First-principles data

When the reaction in which peracetic acid oxidizes the Ge–Si bond of the SiGe model cluster GeH(SiH3)F–SiH3 in water (3 further explicit waters, etchant at 1 mol/L, multistep oxidation) is calculated with r2SCAN-D4/SMD//B3LYP-D4 (remark: this method missed its lab check), the Gibbs energy of the reactant complex relative to the separated reactants (25 °C) is 22.6 kJ/mol, the Gibbs energy of the first transition state relative to the separated reactants (Si-O forms and 3 H transfers, 25 °C) is 56.2 kJ/mol, the Gibbs energy of the intermediate relative to the separated reactants (with the bond whole, 25 °C) is 59.3 kJ/mol, the Gibbs energy of the second transition state relative to the separated reactants (Ge-O forms, Ge-Si breaks, O-O breaks and H transfer, 25 °C) is 48.4 kJ/mol and the Gibbs energy of the product complex relative to the separated reactants (25 °C) is -420.4 kJ/mol.

We ran HSE06 + Boltzmann transport with a constant mean free path on GaTa4Se8 (F-43m) (r2SCAN structure) (remark: the same calculation in r2SCAN missed its lab check) and found that its ordinary weak-field Hall coefficient at 295 K (negative if electron-like) is -11.3 ×10⁻¹⁰ m³/C.

When the transition state for O diffusion into Nb(110) (1.6 O atoms/nm², between its most stable site on the surface and that up to 2.15 Å deep) is calculated with rev-vdW-DF2, the vibrational frequency of O in the fixed host (lower of two modes across the path) is 387 cm⁻¹ and the vibrational frequency of O in the fixed host (higher of two modes across the path) is 522 cm⁻¹.

When α-PbO2-type TiO2 with 1 Bi for Ti and 1 Ta for Ti in 8 formula units (lowest arrangement found, stress-free) is calculated with DFT (PBEsol) (remark: the same calculation in r2SCAN+rVV10 missed its lab check; the α-PbO2-type cell is partly reconstructed; these methods wrongly put other TiO2 phases below rutile; the α-PbO2-type cell's phonons weren't tested), the energy relative to the rutile phase is -72.9 meV per formula unit.

We ran rev-vdW-DF2//r2SCAN+rVV10 on CoCp2 adsorbed on dried amorphous SiO2, with strained, exposed Si and 1.4 free OH per nm² (coverage 0.69 per nm², intact) (remark: the same calculation in r2SCAN+rVV10 missed its lab check; one small patch, and a learned potential made the glass; the surface is metastable, as it has a lower form) and found that its adsorption energy (negative if bound) is -0.95 eV.

When the reaction NH2* + BuNH2 → C4H10N* + NH3 (BuNH2 = butylamine) on amorphous Si3N4 with 4.3 NH2 and 4.3 NH per nm² (1.16 nm² cell, gas at 10 Pa) is calculated with transition-state theory on r2SCAN+rVV10 (remark: this method missed its lab check on sticking probabilities; a higher saddle may lie on the way; its edge-sharing tetrahedra may be unusually reactive; one patch of a glass that a learned potential made; the slab has a lower form; with estimated vibrations), the log10 of the net rate per site in s⁻¹, ignoring competing reactions (150 °C) is -12.5, the log10 of the net rate per site in s⁻¹, ignoring competing reactions (250 °C) is -10.3, the log10 of the net rate per site in s⁻¹, ignoring competing reactions (350 °C) is -8.8 and the log10 of the net rate per site in s⁻¹, ignoring competing reactions (450 °C) is -7.7.

When CCCHCHCCC(ads) → CCHCHCC(ads) + C2(ads) on Mo(110) is calculated with harmonic transition-state theory on optB88-vdW//rev-vdW-DF2 (remark: the same calculation in rev-vdW-DF2 missed its lab check on barriers; the saddle has no imaginary mode on a rigid slab), the log10 of the forward rate constant in s⁻¹ (200 °C) is 2.5, the log10 of the forward rate constant in s⁻¹ (300 °C) is 4.3, the log10 of the forward rate constant in s⁻¹ (400 °C) is 5.6 and the log10 of the backward rate constant in s⁻¹ (300 °C, per site at unit coverages) is -1.1.

We ran r2SCAN + Boltzmann transport with a constant relaxation time on CaPdPb (Pnma) (r2SCAN structure, axes b < a < c) (remark: this method missed its lab check on Hall coefficients for a constant mean free path) and found that its ordinary weak-field Hall coefficient at 295 K (negative if electron-like) (field along a) is 0.135 ×10⁻¹⁰ m³/C, its ordinary weak-field Hall coefficient at 295 K (negative if electron-like) (field along b) is -4.17 ×10⁻¹⁰ m³/C, its ordinary weak-field Hall coefficient at 295 K (negative if electron-like) (field along c) is -4.38 ×10⁻¹⁰ m³/C and its ordinary weak-field Hall coefficient at 295 K (negative if electron-like) (averaged over directions) is -2.81 ×10⁻¹⁰ m³/C.

When an O atom (neighbours In at 2.10 Å (which has 6 O), In at 2.12 Å (6 O), In at 2.13 Å (6 O)) in amorphous mixed oxide of indium, gallium and zinc in the atomic proportions 4:2:3 (defect-free, quenched sample 1, 1 eV broadening, energy scale calibrated to ZnO's measured peak) is calculated with r2SCAN with a full core hole (remark: not checked against measurements; a learned potential made the glass), the peak cross-section of the O K-edge absorption (1st of 2 peaks) is 1.11 Mb and the peak cross-section of the O K-edge absorption (2nd of 2 peaks) is 0.88 Mb.

When HF2⁻-induced splitting of Si(OH)F2-OSiH3 (SiO2 model cluster) at its Si–O bond under aqueous conditions (no further explicit waters, etchant at 1 mol/L, associative path) is calculated with DLPNO-CCSD(T)/CBS//B3LYP-D4 plus ωB97M-V/SMD solvation (remark: this method missed its lab check; with so few waters the separated reactants lie too high, so the etchant seems too reactive), the Gibbs energy of the reactant complex relative to the separated reactants (25 °C) is -4.8 kJ/mol, the Gibbs energy of the first transition state relative to the separated reactants (Si-F forms, 25 °C) is 6.7 kJ/mol, the Gibbs energy of the intermediate relative to the separated reactants (adduct, 25 °C) is -24.8 kJ/mol, the Gibbs energy of the second transition state relative to the separated reactants (Si-O breaks and H transfer, 25 °C) is 25.0 kJ/mol and the Gibbs energy of the product complex relative to the separated reactants (25 °C) is -41.5 kJ/mol.

We ran hybrid DFT (HSE06) on interstitial Cu in gallium(III) antimonide (remark: an unsure finite-size correction; a lower state may be missing; the guest may have taken a host atom's site; spin-orbit coupling matters here, and is left out; less sure for a partly filled d or f shell; this method missed its lab check) and found that its transition level above valence band (+1/-1) is 0.69 eV and its transition level below conduction band (+1/-1) is 0.19 eV.

We ran transition-state theory on r2SCAN+rVV10 on the reaction O-H* + Hf(OtBu)4 → O-Hf(OtBu)3* + tBuOH (first ligand exchange) on (0001)-oriented α-Al2O3 with a hydroxylated surface, 15.3 bridge-bonded OH per nm² (1.37 nm² cell) (remark: this method missed its lab check on barriers; crowded by its periodic images) and found that its log10 of the rate constant of crossing the barrier in s⁻¹ (from the adsorbed state, 100 °C) is 8.8, its log10 of the rate constant of crossing the barrier in s⁻¹ (from the adsorbed state, 200 °C) is 9.6, its log10 of the rate constant of crossing the barrier in s⁻¹ (from the adsorbed state, 300 °C) is 10.2 and its log10 of the rate constant of crossing the barrier in s⁻¹ (from the adsorbed state, 400 °C) is 10.6.